AgTlO2 (space group R-3m, no. 166) by r2SCAN meta-GGA -> near-Fermi-level density of states (DOS, window half-width ≈ 0.4 eV) 0.248 states/eV per atom
Au2Cu (space group I4/mmm, no. 139), gallium atom occupying a gold lattice site, site fraction 1/18 by PBEsol+D3(BJ)-ATM -> near-Fermi-level density of states (DOS, window half-width ≈ 0.4 eV) 0.293 states/eV per atom
TiSTe (space group P2/m, no. 10), iodine atom occupying a tellurium lattice site, site fraction 1/8 by HSE06+D3(BJ) -> near-Fermi-level density of states (DOS, window half-width ≈ 0.4 eV) 0.285 states/eV per atom
Yb2FeS4 (space group I41/amd, no. 141) by GGA-PBEsol (remark: doubtful) -> near-Fermi-level density of states (DOS, window half-width ≈ 0.4 eV) 3.154 states/eV per atom, spin polarization near the Fermi level 26.61 %
Y2FeZnC (space group P4/mmm), Co substituting for Fe, 1 in 6 by GAM -> near-Fermi-level density of states (DOS, window half-width ≈ 0.4 eV) 0.518 states/eV per atom
Hf4Zr2AlAs2 (space group Amm2, no. 38) by LAK -> near-Fermi-level density of states (DOS, window half-width ≈ 0.4 eV) 0.326 states/eV per atom
SrMg2SnSi (space group I4mm, no. 107) by AM05 -> near-Fermi-level density of states (DOS, window half-width ≈ 0.4 eV) 0.370 states/eV per atom
Ag2Cr3TaS8 (space group R-3m) by GGA-PBEsol -> near-Fermi-level density of states (DOS, window half-width ≈ 0.4 eV) 0.280 states/eV per atom, spin polarization near the Fermi level 45.21 %, largest local magnetic moment (spin contribution) 2.726 μB
ZrMn6AlSn5 (space group P-6m2, no. 187), lead atom occupying a tin lattice site (site 3 of 4), site fraction 1/15 by r2SCAN meta-GGA -> near-Fermi-level density of states (DOS, window half-width ≈ 0.4 eV) 0.517 states/eV per atom, spin polarization near the Fermi level -18.22 %, total spin magnetic moment of the cell 41.51 μB, largest local magnetic moment (spin contribution) 2.686 μB
La3Ga3Ge (space group Imm2, no. 44), neutral gallium on the germanium site, calculated in a cell of 35 atoms by GGA-PBEsol -> near-Fermi-level density of states (DOS, window half-width ≈ 0.4 eV) 0.771 states/eV per atom
Ti2GaC (space group R-3m, no. 166) by HSE06 hybrid DFT -> near-Fermi-level density of states (DOS, window half-width ≈ 0.4 eV) 0.262 states/eV per atom
Ti3Cr2Si3 (space group P63/mcm, no. 193), vanadium atom occupying a titanium lattice site, site fraction 1/12 by r2SCAN meta-GGA -> near-Fermi-level density of states (DOS, window half-width ≈ 0.4 eV) 0.746 states/eV per atom
Mn3Co4Pt (space group P-4m2, no. 115), iron atom occupying a cobalt lattice site (site 2 of 3), site fraction 1/16 by GGA-PBEsol (remark: doubtful) -> near-Fermi-level density of states (DOS, window half-width ≈ 0.4 eV) 1.104 states/eV per atom, spin polarization near the Fermi level -30.07 %, total spin magnetic moment of the cell 9.347 μB, largest local magnetic moment (spin contribution) 2.892 μB
Zr2Pd4ZnAl (space group P-3m1), Fe substituting for Pd (next to 4 Pd, 3 Zn and 4 Zr), 1 in 16 by r²SCAN+rVV10 -> near-Fermi-level density of states (DOS, window half-width ≈ 0.4 eV) 0.547 states/eV per atom
tetragonal calcium disilicide, lanthanum atom occupying a calcium lattice site, site fraction 1/10 by r²SCAN+SOC -> near-Fermi-level density of states (DOS, window half-width ≈ 0.4 eV) 0.258 states/eV per atom
Ta3Ti2WRu6 (space group Imm2) by r2SCAN meta-GGA -> near-Fermi-level density of states (DOS, window half-width ≈ 0.4 eV) 0.582 states/eV per atom, ΔH_mix relative to Ta5WRu6 (Immm) and Ti5WRu6 (Immm) 30.32 meV per atom